DFT results

InPbI3 [Cmcm]; GGA-PBEsol; formation energy: -0.71 eV/atom
ZnInSbTe [R3m]; PET-OMAD-S (machine-learned potential); lowest optical phonon at the zone centre (negative if imaginary): 41.16 cm⁻¹